With HSE06-D3(BJ)//r²SCAN+rVV10, we obtain for the reaction CrCl* + F* + HCl(g) → CrCl2* + HF(g) at a top Cr atom (originally bonded to 5 F) on fivefold site on the (01-12) surface of CrF3 (1.27 nm² cell) (remark: not checked against measurements; a state may be metastable) a ΔE_rxn for the ligand-uptake step of 0.28 eV.
Calculations on the reaction Fe(hfac)* + F* + Hhfac(g) → Fe(hfac)2* + HF(g) at a top Fe atom (originally bonded to 5 F) on fivefold site on the (01-12) surface of FeF3 (1.33 nm² cell) with RPBE//r²SCAN+rVV10 (remark: not checked against measurements; a state may be metastable; crowded by its periodic images) yield a ΔE_rxn for the ligand-uptake step of 1.79 eV.